Relaxed structures from a DFT study of interstitial Co at the 90° Shockley partial in Ge (Fd-3m)

They can include metastable forms and reference structures, such as a clean host or a free molecule. Learned potentials proposed many of the starting structures, and made any amorphous part.

The defect in the dipole's cell (CoGe576, charge +1, net moment 2 μB), relaxed in r2SCAN:
577
Lattice="19.6782 -19.7375 0.0104 21.9969 19.7375 -0.0297 0 0 16.0607" pbc="T T T"
Ge 20.505 -16.858 0.019
Ge 22.787 -16.022 0.017
Ge 15.74 -13.559 0.016
Ge 22.693 -13.566 0.013
Ge 18.058 -12.735 0.017
Ge 24.972 -12.703 0.009
Ge 11.011 -10.29 0.021
Ge 18.023 -10.269 0.013
Ge 24.941 -10.263 0.006
Ge 20.345 -9.453 0.01
Ge 20.373 -6.991 0.011
Ge 27.248 -7.017 -0.003
Ge 15.733 -6.159 0.005
Ge 22.698 -6.172 0.006
Ge 29.558 -6.242 0.018
Ge 8.613 -6.144 0.013
Ge 29.561 -3.803 0.038
Ge 8.528 -3.668 0.001
Ge 15.835 -3.69 0.005
Ge 22.8 -3.71 0.007
Ge 3.829 -2.879 0.024
Ge 18.208 -2.88 0.004
Ge 25.137 -2.898 -0.001
Ge 18.527 -0.428 0.012
Ge 1.13 0.413 0.035
Ge 20.864 0.416 -0.007
Ge 35.529 2.839 0.006
Ge 7.674 2.915 -0.002
Ge 21.157 2.868 0.004
Ge 14.36 3.018 0.018
Ge 30.642 3.593 0.037
Ge 23.504 3.699 0.004
Ge 37.835 3.713 -0.002
Ge 16.663 3.764 0.005
Ge 30.659 6.097 0.019
Ge 16.722 6.2 0.008
Ge 23.613 6.161 0.002
Ge 33.006 6.942 -0.005
Ge 19.028 7.004 0.001
Ge 25.954 6.972 0.007
Ge 25.985 9.442 0.002
Ge 12.159 9.452 -0.012
Ge 19.049 9.451 0.003
Ge 14.456 10.255 0.025
Ge 21.352 10.278 -0.004
Ge 28.317 10.26 0.013
Ge 21.316 12.735 -0.007
Ge 28.291 12.739 -0.001
Ge 16.72 13.498 -0.015
Ge 23.62 13.561 -0.008
Ge 23.523 16.022 -0.01
Ge 18.896 16.832 -0.014
Ge 31.847 -2.948 0.089
Ge 3.496 -0.416 0.086
Ge 7.951 0.447 0.075
Ge 14.429 12.69 0.058
Ge 13.928 0.64 0.277
Ge 32.574 -0.588 0.829
Ge 11.608 0.647 1.307
Ge 34.921 -0.627 1.754
Ge 11.045 2.999 1.843
Ge 12.199 -6.082 1.946
Ge 12.234 -3.577 1.878
Ge 24.361 0.4 1.939
Ge 8.718 7.063 1.939
Ge 17.05 -16.85 2.026
Ge 19.344 -16.015 2.027
Ge 19.237 -13.558 2.022
Ge 26.125 -13.531 2.002
Ge 14.511 -12.791 2.023
Ge 21.539 -12.735 2.018
Ge 14.504 -10.294 2.014
Ge 21.501 -10.278 2.015
Ge 28.377 -10.253 1.985
Ge 16.843 -9.463 2.023
Ge 30.693 -9.502 2.005
Ge 9.841 -9.434 2.03
Ge 23.804 -9.447 2.016
Ge 30.681 -7.083 2.014
Ge 16.875 -6.983 2.025
Ge 23.828 -6.997 2.015
Ge 9.845 -6.925 2.016
Ge 19.221 -6.172 2.02
Ge 26.138 -6.185 2.01
Ge 5.034 -3.69 2.037
Ge 19.326 -3.705 2.023
Ge 26.221 -3.733 2.018
Ge 35.212 -3.037 2.001
Ge 21.677 -2.88 2.012
Ge 7.356 -2.828 2.046
Ge 14.679 -2.817 1.99
Ge 28.831 -0.477 1.999
Ge 21.98 -0.427 1.989
Ge 17.495 0.423 2.04
Ge 39.372 0.423 1.991
Ge 4.266 2.884 2.018
Ge 17.721 2.88 2.016
Ge 24.668 2.854 1.995
Ge 34.182 3.538 2.009
Ge 27.063 3.637 1.994
Ge 20.044 3.703 2.013
Ge 6.511 3.765 1.983
Ge 13.274 3.895 1.999
Ge 27.136 6.123 1.999
Ge 34.166 6.061 1.999
Ge 20.148 6.16 2.009
Ge 13.3 6.3 2.012
Ge 29.495 6.924 2.042
Ge 15.609 7.034 2.015
Ge 22.468 6.991 2.008
Ge 29.51 9.429 2.018
Ge 15.611 9.462 2.025
Ge 22.501 9.453 2.007
Ge 17.904 10.277 2.01
Ge 24.822 10.277 2.005
Ge 17.866 12.72 2.008
Ge 24.796 12.744 2.003
Ge 20.153 13.551 2.002
Ge 27.116 13.579 2.006
Ge 20.052 16.002 1.993
Ge 22.33 16.844 1.995
Ge 22.019 19.307 2.006
Ge 32.954 -6.241 2.085
Ge 32.911 -3.797 2.133
Ge 28.533 -2.938 2.061
Ge 15.181 -0.386 2.087
Ge 4.67 0.433 2.092
Ge 31.721 2.779 2.124
Ge 7.084 -0.357 2.2
Ge 31.11 0.376 2.514
Ge 11.744 -0.358 3.611
Ge 11.131 -2.766 3.913
Ge 38.196 -0.439 3.947
Ge 35.791 0.374 3.874
Ge 9.889 3.85 3.864
Ge 9.874 6.273 3.923
Ge 20.515 -16.852 4.035
Ge 22.794 -16.012 4.035
Ge 15.733 -13.578 4.026
Ge 22.691 -13.563 4.027
Ge 18.053 -12.749 4.027
Ge 24.979 -12.734 4.02
Ge 11.009 -10.299 4.032
Ge 18.023 -10.283 4.025
Ge 24.938 -10.291 4.018
Ge 20.344 -9.463 4.023
Ge 27.231 -9.475 4.001
Ge 13.338 -9.427 4.013
Ge 20.374 -7.001 4.022
Ge 27.23 -7.049 4.015
Ge 13.352 -6.922 3.989
Ge 29.54 -6.319 4.019
Ge 22.693 -6.173 4.021
Ge 8.683 -6.055 4.034
Ge 15.715 -6.131 4.03
Ge 29.565 -3.915 4.042
Ge 36.329 -3.777 4.045
Ge 22.794 -3.716 4.019
Ge 15.789 -3.649 4.037
Ge 8.67 -3.534 4.027
Ge 3.799 -2.889 4.034
Ge 18.184 -2.864 4.032
Ge 25.115 -2.893 4.018
Ge 3.476 -0.425 4.041
Ge 25.351 -0.437 3.994
Ge 1.149 0.423 4.016
Ge 20.882 0.413 4.033
Ge 27.665 0.377 3.966
Ge 28.173 2.81 4.044
Ge 35.497 2.84 3.991
Ge 14.297 2.906 3.983
Ge 21.17 2.868 4.015
Ge 7.623 3.014 4.017
Ge 16.609 3.709 4.019
Ge 23.519 3.694 4.004
Ge 37.82 3.691 3.995
Ge 16.7 6.163 4.02
Ge 23.625 6.162 4.008
Ge 33.003 6.929 4.017
Ge 19.01 6.98 4.014
Ge 25.97 6.976 4.003
Ge 12.162 7.066 4.016
Ge 19.038 9.432 4.012
Ge 12.154 9.485 4.024
Ge 26.004 9.457 4.006
Ge 14.461 10.257 4.032
Ge 21.341 10.266 4.014
Ge 28.341 10.296 4.016
Ge 21.307 12.724 4.01
Ge 28.338 12.792 4.008
Ge 16.716 13.519 4.024
Ge 23.609 13.55 4.008
Ge 23.503 16.008 4.002
Ge 18.898 16.845 3.997
Ge 18.507 -0.412 4.086
Ge 14.039 0.444 4.066
Ge 30.648 6.09 4.087
Ge 14.438 12.685 4.059
Ge 31.784 -2.995 4.192
Ge 30.613 3.586 4.158
Ge 8.05 0.625 4.304
Ge 31.221 -0.658 4.792
Ge 10.361 0.637 5.344
Ge 28.904 -0.658 5.783
Ge 10.924 2.978 5.872
Ge 17.023 -16.863 6.039
Ge 19.325 -16.029 6.041
Ge 19.226 -13.569 6.039
Ge 26.124 -13.515 6.042
Ge 14.558 -12.738 6.033
Ge 21.53 -12.746 6.036
Ge 14.529 -10.26 6.018
Ge 21.491 -10.289 6.034
Ge 28.385 -10.266 6.003
Ge 23.795 -9.465 6.025
Ge 30.684 -9.47 6.039
Ge 9.839 -9.441 6.041
Ge 16.862 -9.447 6.03
Ge 30.679 -7.05 6.048
Ge 16.89 -6.978 6.026
Ge 23.812 -7.018 6.029
Ge 9.844 -6.936 6.037
Ge 19.232 -6.169 6.028
Ge 26.117 -6.216 6.022
Ge 12.193 -6.09 6.013
Ge 26.173 -3.781 6.028
Ge 5.015 -3.711 6.031
Ge 19.339 -3.708 6.027
Ge 12.222 -3.587 5.988
Ge 28.473 -3.036 6.02
Ge 21.686 -2.878 6.027
Ge 35.17 -2.926 6.031
Ge 7.317 -2.824 6.023
Ge 34.896 -0.459 5.971
Ge 21.984 -0.426 6.037
Ge 24.316 0.422 6.019
Ge 39.359 0.412 5.956
Ge 4.271 2.897 6.032
Ge 17.709 2.872 6.029
Ge 24.637 2.873 6.025
Ge 13.235 3.738 5.999
Ge 20.041 3.694 6.021
Ge 27.008 3.686 6.024
Ge 34.321 3.674 6.035
Ge 6.522 3.788 6.045
Ge 34.235 6.148 6.02
Ge 13.27 6.183 6.007
Ge 20.146 6.156 6.021
Ge 27.113 6.156 6.024
Ge 8.733 7.04 5.958
Ge 15.574 6.991 6.025
Ge 22.47 6.979 6.018
Ge 15.593 9.433 6.036
Ge 22.501 9.442 6.018
Ge 29.498 9.457 6.033
Ge 17.896 10.243 6.02
Ge 24.822 10.262 6.016
Ge 17.87 12.685 6.016
Ge 24.79 12.73 6.013
Ge 20.148 13.552 6.014
Ge 27.107 13.561 6.014
Ge 20.057 16.009 6.01
Ge 22.338 16.849 6.01
Ge 22.043 19.316 5.989
Ge 32.976 -6.272 6.085
Ge 32.955 -3.851 6.136
Ge 14.635 -2.815 6.07
Ge 6.803 -0.386 6.133
Ge 4.499 0.43 6.073
Ge 17.328 0.428 6.097
Ge 32 2.807 6.143
Ge 29.465 6.969 6.057
Ge 14.9 -0.348 6.205
Ge 32.627 0.398 6.455
Ge 10.23 -0.391 7.623
Ge 10.852 -2.803 7.919
Ge 27.925 0.351 7.861
Ge 36.041 0.38 7.943
Ge 9.892 3.836 7.913
Ge 22.788 -16.021 8.048
Ge 15.739 -13.563 8.047
Ge 22.696 -13.563 8.043
Ge 18.057 -12.737 8.048
Ge 24.975 -12.698 8.04
Ge 18.022 -10.27 8.043
Ge 24.947 -10.257 8.036
Ge 13.347 -9.452 8.028
Ge 20.344 -9.453 8.041
Ge 27.249 -9.442 8.01
Ge 13.378 -6.964 8.004
Ge 20.372 -6.99 8.041
Ge 27.268 -7.002 8.027
Ge 15.732 -6.159 8.036
Ge 22.696 -6.169 8.037
Ge 29.575 -6.203 8.05
Ge 8.612 -6.143 8.043
Ge 36.329 -3.802 8.01
Ge 8.528 -3.668 8.031
Ge 15.834 -3.69 8.036
Ge 22.8 -3.707 8.039
Ge 18.206 -2.879 8.035
Ge 25.131 -2.883 8.03
Ge 18.527 -0.427 8.044
Ge 25.509 -0.438 7.964
Ge 38.343 -0.439 7.994
Ge 20.863 0.416 8.026
Ge 28.211 2.816 7.99
Ge 35.532 2.82 8.039
Ge 7.674 2.914 8.028
Ge 21.155 2.868 8.035
Ge 14.361 3.017 8.048
Ge 23.501 3.7 8.034
Ge 37.833 3.708 8.031
Ge 16.664 3.765 8.034
Ge 30.652 6.097 8.046
Ge 16.722 6.203 8.034
Ge 23.612 6.161 8.033
Ge 9.867 6.257 7.967
Ge 33.001 6.94 8.024
Ge 12.166 7.029 8.009
Ge 19.029 7.003 8.031
Ge 25.953 6.972 8.035
Ge 12.161 9.448 8.016
Ge 25.984 9.442 8.031
Ge 19.048 9.451 8.033
Ge 14.461 10.245 8.049
Ge 21.352 10.278 8.026
Ge 28.315 10.264 8.042
Ge 21.315 12.735 8.023
Ge 28.289 12.741 8.029
Ge 16.722 13.501 8.015
Ge 23.619 13.561 8.022
Ge 23.521 16.021 8.021
Ge 18.899 16.831 8.016
Ge 20.507 -16.858 8.05
Ge 11.01 -10.292 8.05
Ge 29.611 -3.757 8.06
Ge 3.827 -2.88 8.055
Ge 3.494 -0.416 8.118
Ge 1.127 0.413 8.071
Ge 7.952 0.447 8.106
Ge 30.621 3.594 8.066
Ge 14.438 12.675 8.078
Ge 31.92 -2.989 8.175
Ge 13.931 0.64 8.307
Ge 32.496 -0.651 8.713
Ge 11.61 0.646 9.336
Ge 34.793 -0.637 9.772
Ge 12.234 -3.576 9.908
Ge 11.046 2.998 9.873
Ge 26.125 -13.532 10.031
Ge 21.539 -12.735 10.048
Ge 14.503 -10.296 10.044
Ge 21.502 -10.278 10.045
Ge 28.377 -10.258 10.013
Ge 30.691 -9.509 10.031
Ge 23.806 -9.445 10.045
Ge 30.685 -7.092 10.035
Ge 23.831 -6.994 10.043
Ge 9.845 -6.924 10.046
Ge 26.141 -6.179 10.034
Ge 12.199 -6.081 9.976
Ge 26.233 -3.725 10.036
Ge 35.228 -3.026 10.038
Ge 21.673 -2.878 10.042
Ge 14.68 -2.816 10.021
Ge 28.797 -0.459 9.986
Ge 21.973 -0.424 10.029
Ge 24.347 0.405 9.978
Ge 39.361 0.417 10.029
Ge 4.266 2.883 10.048
Ge 17.721 2.882 10.048
Ge 24.66 2.859 10.029
Ge 34.181 3.535 10.032
Ge 27.052 3.647 10.022
Ge 20.044 3.703 10.045
Ge 6.51 3.764 10.013
Ge 13.275 3.894 10.029
Ge 27.131 6.13 10.032
Ge 34.164 6.058 10.026
Ge 20.148 6.16 10.04
Ge 13.301 6.298 10.041
Ge 15.611 7.031 10.045
Ge 22.468 6.991 10.039
Ge 8.717 7.059 9.969
Ge 29.508 9.433 10.046
Ge 22.501 9.453 10.038
Ge 17.905 10.276 10.041
Ge 24.822 10.276 10.037
Ge 17.866 12.72 10.039
Ge 24.796 12.743 10.034
Ge 20.152 13.551 10.034
Ge 27.115 13.579 10.037
Ge 20.051 16.002 10.026
Ge 22.329 16.844 10.027
Ge 22.012 19.305 10.041
Ge 17.05 -16.856 10.057
Ge 19.344 -16.016 10.058
Ge 19.236 -13.559 10.052
Ge 14.509 -12.793 10.052
Ge 16.842 -9.464 10.053
Ge 9.84 -9.433 10.059
Ge 16.874 -6.984 10.055
Ge 32.974 -6.304 10.122
Ge 19.219 -6.172 10.05
Ge 5.033 -3.69 10.068
Ge 19.324 -3.704 10.054
Ge 28.546 -2.923 10.075
Ge 7.355 -2.828 10.077
Ge 15.183 -0.386 10.12
Ge 4.671 0.432 10.123
Ge 17.498 0.425 10.073
Ge 31.718 2.778 10.138
Ge 29.491 6.93 10.067
Ge 15.613 9.458 10.055
Ge 32.971 -3.885 10.162
Ge 7.085 -0.358 10.23
Ge 31.081 0.376 10.389
Ge 11.744 -0.358 11.641
Ge 11.131 -2.766 11.943
Ge 35.74 0.348 11.882
Ge 9.889 3.849 11.893
Ge 24.979 -12.734 12.049
Ge 24.938 -10.292 12.047
Ge 27.231 -9.477 12.028
Ge 13.338 -9.425 12.042
Ge 27.231 -7.051 12.037
Ge 13.352 -6.921 12.019
Ge 29.543 -6.327 12.038
Ge 22.694 -6.173 12.048
Ge 29.581 -3.923 12.047
Ge 22.795 -3.715 12.045
Ge 25.117 -2.894 12.036
Ge 25.36 -0.437 12.026
Ge 38.164 -0.443 11.98
Ge 1.151 0.422 12.045
Ge 27.671 0.408 11.962
Ge 35.491 2.824 12.014
Ge 14.296 2.906 12.014
Ge 21.17 2.869 12.049
Ge 7.623 3.012 12.047
Ge 23.519 3.696 12.04
Ge 37.814 3.684 12.022
Ge 23.625 6.164 12.042
Ge 9.874 6.271 11.953
Ge 33.004 6.932 12.043
Ge 19.01 6.98 12.046
Ge 25.97 6.977 12.039
Ge 12.162 7.064 12.046
Ge 19.038 9.431 12.044
Ge 26.004 9.458 12.039
Ge 21.341 10.266 12.045
Ge 28.341 10.295 12.047
Ge 21.307 12.724 12.041
Ge 28.338 12.792 12.039
Ge 23.609 13.549 12.039
Ge 23.503 16.006 12.033
Ge 18.899 16.845 12.034
Ge 20.515 -16.853 12.065
Ge 22.794 -16.013 12.065
Ge 15.729 -13.584 12.054
Ge 22.691 -13.563 12.056
Ge 18.05 -12.752 12.057
Ge 11.009 -10.297 12.061
Ge 18.021 -10.285 12.054
Ge 20.343 -9.464 12.052
Ge 20.374 -7.002 12.051
Ge 8.683 -6.055 12.065
Ge 15.715 -6.13 12.06
Ge 36.333 -3.778 12.075
Ge 15.789 -3.648 12.068
Ge 8.67 -3.534 12.057
Ge 3.799 -2.89 12.065
Ge 18.184 -2.863 12.063
Ge 3.477 -0.426 12.071
Ge 18.508 -0.411 12.122
Ge 14.038 0.445 12.097
Ge 20.883 0.414 12.072
Ge 28.175 2.835 12.073
Ge 16.608 3.711 12.051
Ge 30.648 6.099 12.108
Ge 16.7 6.164 12.053
Ge 12.154 9.481 12.052
Ge 14.466 10.238 12.072
Ge 14.448 12.66 12.104
Ge 16.717 13.517 12.058
Ge 31.821 -3.046 12.178
Ge 30.61 3.6 12.166
Ge 8.051 0.625 12.334
Ge 31.299 -0.687 12.657
Ge 10.361 0.637 13.375
Ge 28.944 -0.71 13.718
Ge 10.923 2.978 13.903
Ge 14.53 -10.258 14.047
Ge 28.383 -10.268 14.032
Ge 26.114 -6.226 14.045
Ge 12.193 -6.09 14.043
Ge 26.16 -3.792 14.045
Ge 12.221 -3.587 14.019
Ge 28.47 -3.077 14.029
Ge 34.869 -0.469 14.012
Ge 39.357 0.411 13.973
Ge 13.234 3.739 14.03
Ge 13.268 6.184 14.039
Ge 34.236 6.155 14.048
Ge 8.732 7.038 13.988
Ge 22.501 9.443 14.049
Ge 24.822 10.262 14.049
Ge 17.871 12.684 14.048
Ge 24.79 12.73 14.044
Ge 20.149 13.551 14.047
Ge 27.108 13.56 14.045
Ge 20.058 16.009 14.042
Ge 22.34 16.848 14.042
Ge 22.043 19.315 14.016
Ge 17.021 -16.864 14.066
Ge 19.324 -16.03 14.07
Ge 19.224 -13.57 14.068
Ge 26.123 -13.517 14.071
Ge 14.56 -12.736 14.061
Ge 21.529 -12.747 14.066
Ge 21.489 -10.291 14.063
Ge 23.793 -9.469 14.054
Ge 30.683 -9.476 14.067
Ge 9.84 -9.442 14.071
Ge 16.863 -9.446 14.059
Ge 30.675 -7.057 14.072
Ge 16.891 -6.977 14.056
Ge 23.808 -7.022 14.056
Ge 9.845 -6.936 14.068
Ge 32.971 -6.279 14.118
Ge 19.233 -6.169 14.058
Ge 5.016 -3.712 14.062
Ge 19.342 -3.707 14.057
Ge 21.69 -2.878 14.056
Ge 35.16 -2.935 14.064
Ge 7.317 -2.824 14.054
Ge 14.634 -2.815 14.101
Ge 21.998 -0.427 14.073
Ge 4.501 0.429 14.102
Ge 17.325 0.428 14.129
Ge 24.34 0.418 14.056
Ge 31.995 2.84 14.142
Ge 4.271 2.896 14.062
Ge 17.708 2.873 14.061
Ge 24.643 2.872 14.059
Ge 20.04 3.696 14.053
Ge 27.015 3.685 14.063
Ge 34.325 3.681 14.053
Ge 6.522 3.787 14.075
Ge 20.145 6.157 14.053
Ge 27.116 6.156 14.059
Ge 15.574 6.988 14.061
Ge 22.47 6.98 14.05
Ge 29.469 6.966 14.088
Ge 15.593 9.429 14.078
Ge 29.5 9.454 14.064
Ge 17.896 10.242 14.052
Ge 32.943 -3.858 14.159
Ge 6.804 -0.387 14.163
Ge 14.898 -0.348 14.236
Ge 32.579 0.432 14.42
Co 30.639 -0.721 15.543
Ge 10.23 -0.391 15.654
Ge 10.852 -2.803 15.95
Ge 28.008 0.339 15.905
Ge 36.058 0.408 15.938
Ge 9.891 3.838 15.944
Ge 27.242 -9.453 16.04
Ge 13.379 -6.964 16.034
Ge 36.325 -3.805 16.038
Ge 25.548 -0.46 15.992
Ge 38.355 -0.437 16.017
Ge 28.239 2.816 16.022
Ge 9.866 6.259 15.998
Ge 12.165 7.032 16.041
Ge 13.349 -9.452 16.058
